Computed values

Q: What does rev-vdW-DF2 give for C–SiI2 bond scission in cyclo[CH(SiI2)CHCHCHCH]* giving (Cp)* + SiI2* on Mo/Si-terminated tetragonal MoSi2(110)?
A: The dTS(Si-C), breaking bond is 2.73 Å, the modulus of the imaginary harmonic frequency of the transition structure on a rigid slab is 29 cm⁻¹, the Bader charge on the adsorbate in the transition state (net) is -1.47 e and the ZPVE correction to the forward barrier height is -0.04 eV.

Task: estimate the PBEsol with a finer k-mesh on r2SCAN+rVV10 geometries result for a wurtzite-phase Ga0.67Sc0.33N (0001) layer between two grounded C-terminated TiC (111) contacts (8 cation planes thick, ordered alloy with zigzag chains of the rarer cation, rock-salt TiC strained to fit the film, single domain) (remark: the same calculation in HSE06 missed its lab check; the electrode is strained by up to 6.3%; an electrode reconstructed; an interface reacted).
Answer: electron barrier height for polarization directed away from the interface 1.23 eV, EC − EF at the interface that the polarisation points towards 1.36 eV, φBp at the interface where P points from the electrode into the film 1.82 eV and hole barrier height for polarization directed toward the interface 1.69 eV